Simulation summary

| Crystal | Symmetry | Case | Functional | Stiffness of the softest long-wavelength acoustic wave (at 7% shear strain) [GPa] |
|---|---|---|---|---|
| Ru | Fm-3m | in shear on (111) along [-1-12], other stresses relaxed | DFT (r2SCAN) | 120.8 |